Calculated properties

formula & space group & theory & result \\
\hline
LuIrZn₂ intermetallic & #225 & PBE & energy of formation -0.39 eV/atom \\
BaAg₂SnS₄ (barium silver tin sulfide) & #23 & DD-r2SCANH with spin-orbit coupling & excess of the least direct gap over the band gap by DD-r2SCANH 0.61 eV \\
cubic perovskite AgNiF3 & Pm-3m & r2SCAN+rVV10 & energy of formation -1.82 eV/atom \\
HgNiF₆ (mercury nickel fluoride) & #148 & r2SCAN+U & energy of formation -1.61 eV/atom \\